Computed values

Task: estimate the DFT (PBEsol) result for Mo substituting for Ni at the Σ9 (221)[1-10] symmetric tilt grain boundary in CsCl-type NiAl (1.35 solute atoms per nm²) (remark: not checked against measurements; a lower structure may exist).
Answer: minimum E_seg with respect to an equivalent bulk NiAl site (negative if bound) -0.47 eV